Within PET-MAD-S 1.6 (machine-learned potential), Pd$_{2}$LaSi$_{2}$ in I4/mmm is found to have a lowest optical phonon at the zone centre (negative if imaginary) of 101.8 cm⁻¹.
Within DFT-LDA, Cr2Nb2C3Si in P3m1 (+1% biaxial strain in the (0001) plane) is found to have a lattice constant a of 3.036 Å, a lattice constant c of 21.51 Å, a density of 6.844 g/cm³, a mean distance to the nearest neighbour of 2.135 Å, a shortest distance from Si to its first shell of neighbours of 2.494 Å and a longest distance from Si to its first shell of neighbours of 3.155 Å.